crystal & method & remark & enthalpy change from reactants to products at 298 K [kJ mol⁻¹] \\
\hline
the gas-phase protolysis ScBr2I + HI → ScBrI2 + HBr & CCSD(T)//ωB97X-D3(BJ) & the same calculation in ωB97M-V missed its lab check on transition metals' reaction enthalpies & 11.0 \\